{"compound": "Ba2AlNbO6", "space_group": "#225", "method": "r²SCAN", "G_Hill [GPa]": 105.7, "Young's modulus (Voigt–Reuss–Hill average) [GPa]": 264.2, "elastic constant C11 [GPa]": 272.2, "elastic constant C12 [GPa]": 127.8, "elastic constant C44 [GPa]": 136.5, "maximum zone-centre phonon frequency ω_max of the modelled cell [cm⁻¹]": 762.1}